First-principles data

crystal	space group	case	theory	remark	result
palladium metaarsenate (PdAs2O6)	P-31m	N_i	r2SCAN	-	change in cell volume induced by one extra nitrogen atom 13.5 Å^3; ΔM_tot of the cell on adding one N atom 1 μB
Cd11CuHg12O24	C2/m	-	HSE06	-	calculated band gap 1.94 eV
rock-salt scandium monoselenide	Fm-3m	-	PBEsol	-	net spin moment 0.00 Bohr magnetons per atom
MnO5V2	Cmcm	(100) surface plane	r²SCAN+U	-	surface energy σ 0.96 J/m²
F2OTe	P2_1	-	r²SCAN+rVV10	-	ε_STH − ε_VBM 3.05 eV; hole self-trapping energy 1.34 eV; activation energy for hole hopping 0.796 eV
La5O12W2	C2/m	-	r2SCAN	-	calculated band gap 0.46 eV
Rh6Ti5V	P4/mmm	(103) surface plane	r2SCAN	-	surface energy σ 2.14 J/m²
Ag2HgS3SeSn	Cm	-	HSEsol	-	enthalpy of formation -0.32 eV per atom
strontium peroxide (SrO2)	I4/mmm	-	HSE06	-	net spin moment 0.00 Bohr magnetons per atom
BiGdS3	Pnma	-	r²SCAN+rVV10, without spin-orbit coupling, averaged at 300 K, over all directions	-	avg. mh* 0.80 m_e
Pb4TiO6	Cc	Tl on Pb's site	the study of a defect (r²SCAN, along one configuration coordinate)	-	Huang–Rhys parameter S of the defect center 25.9; acceptor emission bandwidth at RT 0.586 eV
Y4ZnTe3	R-3m	-	r²SCAN+rVV10	-	volumetric mass density 5.96 g/cm^3; decomposition energy (negative if stable) 74 meV per atom; cohesive energy 4.56 eV per atom; D(EF) 0.57 per eV per atom
Ag8AuHg16In7Se32	P1	-	r²SCAN+rVV10	-	cell volume per atom 27.9 Å³/atom
tungsten(VI) oxide (WO3)	P2_1/c	H_i	a hydrogen-like model (on r²SCAN's band mass)	a hydrogen-like estimate	defect donor level below the conduction band edge 0.02 eV; deepest defect transition level, from the nearer of the VBM and CBM 0.02 eV
Nb16O32PbSr7	Cm	-	r²SCANh	-	cell volume per atom 13.3 Å³/atom
Ba2La2O5	C2/m	-	r2SCAN	-	volumetric mass density 5.94 g/cm^3; decomposition energy (negative if stable) 23 meV per atom; cohesive energy 6.16 eV per atom